DFT results

compound  symmetry  system  theory  electronic density of states near the Fermi level (within about 0.2 eV) [states/eV per atom]
Cu3Se2  R32, #155  same cell size and shape as Pd3Se2  optB86b-vdW  0.992